DFT results

With r2SCAN + SOC, we obtain for NaBa2ReN4 (P2_1/m, no. 11) a magnitude of the valence-band spin splitting of 0.00 meV, a spin-splitting parameter α of the valence band of 0.00 eV Å, a conduction-electron spin splitting of 0.00 meV and a CB spin-splitting coefficient α of 0.00 eV Å.

Calculations on Cs2PbNp3S8 (R3m) with r2SCAN+rVV10 yield an in-plane electron effective mass m*ab of 17 m₀ and an electron effective mass along the c axis of 23 m₀.

Calculations on ScZr2Ga2 (P4/mbm, no. 127) with r2SCAN meta-GGA yield an unscreened Drude plasma energy of 2.59 eV, a lowest bulk plasmon energy of 15.57 eV, a plasmonic FOM (−Re ε/Im ε) at 633 nm of 0.21, a solar absorptivity of the opaque material of 46 %, a daylight transmittance of a 10 nm film of 37 % and a width of the hyperbolic region of 0.00 eV.

Calculations on Rb2Cu2Cl5 (Ima2, no. 46) with r2SCAN+U+rVV10 yield an ωp of 1.61 eV, a √⟨v_F²⟩ of 3.15 ×10⁵ m/s, a ρλ of 88.3 ×10⁻¹⁶ Ω m², a minimum plasma frequency of 0.11 eV, an ωp,max of 1.97 eV and a resistivity–mean free path product along the best axis of 47.5 ×10⁻¹⁶ Ω m².

With r2SCAN meta-GGA, we obtain for Eu3S2F4 (I4/mmm, no. 139) a n(F 2p) per atom summed over filled states of 5.5 and a fluorine 2p band centre (filled states only, Fermi level at zero) of -5.50 eV.

With r2SCAN meta-GGA, we obtain for Pd7Zn3 (C2/m) (remark: metallic, and in good metals electrons carry most of the heat) a Pugh ratio (K/G) of 3.69, a longitudinal sound velocity of 4.55 km s⁻¹, a shear wave velocity of 2.03 km s⁻¹, an average elastic wave velocity vm of 2.29 km s⁻¹, a Debye temperature θD of 280 K and a minimum lattice thermal conductivity of 0.81 W m-1 K-1.

With r2SCAN+U+rVV10, we obtain for CdMnH2Cl8 (C2/m, no. 12) a volume per atom of 21.8 Å3/atom.

Calculations on NaIn(PO4)F (C2/c) with r2SCAN meta-GGA yield a n(In 5s) per atom summed over filled states of 0.5, an In 5s-band center vs. VBM (occupied states) of -6.28 eV, a n(In 5p) per atom summed over filled states of 0.7, an In 5p-band center vs. VBM (occupied states) of -4.54 eV, a n(P 3p) per atom summed over filled states of 1.0 and a P 3p-band center vs. VBM (occupied states) of -4.64 eV.

Calculations on ordered Sn0.5Ge0.5Te (R3m, no. 160) with r2SCAN+rVV10 yield a n(Sn 5s) per atom summed over filled states of 1.9, a Sn 5s-band center vs. VBM (occupied states) of -6.66 eV, a n(Sn 5p) per atom summed over filled states of 2.0, a n(Ge 4s) per atom summed over filled states of 1.9, a Ge 4s-band center vs. VBM (occupied states) of -7.72 eV and a n(Ge 4p) per atom summed over filled states of 2.2.

Calculations on NbV2Rh (Ama2, no. 40) with r2SCAN meta-GGA yield a n(Nb 4d) per atom summed over filled states of 4.3, a niobium 4d band centre (filled states only, Fermi level at zero) of -2.48 eV, a n(V 3d) per atom summed over filled states of 3.9, a vanadium 3d band centre (filled states only, Fermi level at zero) of -1.76 eV, a n(Rh 4d) per atom summed over filled states of 8.1 and a rhodium 4d band centre (filled states only, Fermi level at zero) of -3.58 eV.

Calculations on Nb4InB2As (P-6m2, no. 187) with r2SCAN meta-GGA yield a n(Nb 4d) per atom summed over filled states of 4.1, a niobium 4d band centre (filled states only, Fermi level at zero) of -2.69 eV, a n(In 5s) per atom summed over filled states of 1.1, an indium 5s band centre (filled states only, Fermi level at zero) of -5.41 eV, a n(In 5p) per atom summed over filled states of 2.1 and an indium 5p band centre (filled states only, Fermi level at zero) of -2.59 eV.

With r2SCAN meta-GGA, we obtain for La2PdAuZn4 (Amm2, no. 38) an ωp of 3.73 eV, a √⟨v_F²⟩ of 4.62 ×10⁵ m/s, a ρλ of 17.4 ×10⁻¹⁶ Ω m², a minimum plasma frequency of 3.11 eV, an ωp,max of 4.23 eV and a resistivity–mean free path product along the best axis of 14.5 ×10⁻¹⁶ Ω m².